Simulation summary

Task: estimate the hybrid DFT (HSE06) result for a (11-20) film of NiSnBi (about 8 Å thick (on the ordered crystal's own axes)).
Answer: electron work function 4.4 eV

Q: What does hybrid DFT (HSE06) give for Ti2Fe (110) (space group I4/mmm) (d_slab = 12.5 Å)?
A: The electron work function is 4.2 eV.

Task: estimate the hybrid DFT (HSE06) result for LaRh2P2 (100) (space group I4/mmm) (d_slab = 6.2 Å).
Answer: electron work function 4.1 eV

Task: estimate the SOGGA result for LaAg2Al2 (100) (space group I4/mmm) (d_slab = 9.0 Å).
Answer: electron work function 3.7 eV

Task: estimate the DFT (r2SCAN) result for a (101) film of PdAuAl4 (about 14 Å thick ({111} on the underlying cubic axes), with In for the outermost Al).
Answer: electron work function 4.0 eV

Q: What does r²SCAN+rVV10 give for the (010) surface of VNiGe (space group P21/m) (12.1 Å film)?
A: The electron work function is 4.8 eV.

Task: estimate the r²SCAN+SOC result for Y3Te2Se (100) (space group I4/mmm) (d_slab = 8.4 Å).
Answer: electron work function 3.1 eV

Task: estimate the TASK result for the (010) surface of AgCuNiSn (space group Ama2) (4.5 Å film).
Answer: electron work function 4.2 eV

Q: What does hybrid DFT (HSE06) give for Rh2ZnSn4 (10-11) (space group R-3m) (d_slab = 3.7 Å)?
A: The electron work function is 4.3 eV.

Q: What does hybrid DFT (HSE06) give for Cl_S (2-fold site) in a sheet of Sn2S3 (1 out of 18)?
A: The electron work function is 4.4 eV.

Task: estimate the hybrid DFT (HSE06) result for the (11-20) surface of ScHfN (space group P3m1) (6.4 Å film).
Answer: electron work function 3.2 eV

Q: What does hybrid DFT (HSE06) give for a (0001)-oriented film of EuHg3 (approximately 8 Å thick, with Cd on the outermost Eu sites) (remark: doubtful: this k-mesh is coarse for a metal)?
A: The electron work function is 3.7 eV.

Q: What does optB86b-vdW give for BaCuSn (010) (space group C2/m) (d_slab = 8.7 Å)?
A: The electron work function is 3.4 eV.

Task: estimate the hybrid DFT (HSE06) result for KCrSeTe (11-20) (space group R3m) (d_slab = 5.9 Å).
Answer: electron work function 3.9 eV

Q: What does DFT (r2SCAN) give for the (100) surface of La2Rh2Au (space group P4/mbm) (7.4 Å film)?
A: The electron work function is 2.5 eV.

Task: estimate the DFT (r2SCAN) result for Sc6Se2S3 (010) (space group C2/m) (d_slab = 11.0 Å).
Answer: electron work function 3.2 eV

Task: estimate the r²SCAN+SOC result for BaMg3Ga2 (110) (space group C2/m) (d_slab = 8.8 Å).
Answer: electron work function 3.0 eV

Q: What does r²SCAN+D3(BJ) give for Mo3IrPt2 (100) (space group P2/m) (d_slab = 9.7 Å)?
A: The electron work function is 5.1 eV.

Q: What does DFT (r2SCAN) give for YSc2PtGa3Ge2 (010) (space group Amm2) (d_slab = 17.8 Å)?
A: The electron work function is 3.4 eV.

Task: estimate the DFT (PBEsol) result for the (110) surface of Hf2AgCu (space group P4mm) (9.4 Å film).
Answer: electron work function 4.3 eV

Q: What does DFT (PBEsol) give for the (010) surface of Pd6AuSb2 (space group C2/m) (8.3 Å film)?
A: The electron work function is 4.9 eV.

Task: estimate the r²SCAN+D3(BJ)-ATM result for Sc4Ag2InAl (10-10) (space group R-3m) (d_slab = 7.0 Å).
Answer: electron work function 3.6 eV

Task: estimate the MS-PBEl result for a (100)-oriented film of HfRhSi (approximately 13 Å thick, with Nb on the outermost Hf sites).
Answer: electron work function 3.4 eV

Task: estimate the r²SCAN+SOC result for HfGe2 (0001) (space group P6222) (d_slab = 7.0 Å).
Answer: electron work function 3.8 eV

Q: What does hybrid DFT (HSE06) give for D023 MgAg3 (100) (d_slab = 10.2 Å) (remark: doubtful)?
A: The electron work function is 3.9 eV.

Q: What does hybrid DFT (HSE06) give for SrMgNiGa (11-20) (space group R3m) (d_slab = 4.2 Å)?
A: The electron work function is 3.2 eV.

Q: What does hybrid DFT (HSE06) give for Ti2WAl (110) (space group Fm-3m) (d_slab = 6.7 Å)?
A: The electron work function is 4.6 eV.

Task: estimate the DFT (PBEsol) result for Nb_Ta in a sheet of HfTaS3Se (1 out of 6) (remark: doubtful).
Answer: electron work function 5.2 eV

Q: What does mBEEF give for ScZnIn2 (001) (space group Cmcm) (d_slab = 9.9 Å)?
A: The electron work function is 4.1 eV.

Task: estimate the BEEF-vdW result for the (010) surface of Sn6S2SeTe3 (space group C2/m) (6.4 Å film).
Answer: electron work function 4.4 eV

Task: estimate the r²SCAN+SOC result for the (100) surface of Y2Pt2In3 (space group C2/m) (9.5 Å film).
Answer: electron work function 3.8 eV

Task: estimate the hybrid DFT (HSE06) result for Ba2N2At (010) (space group C2/c) (d_slab = 6.6 Å).
Answer: electron work function 1.9 eV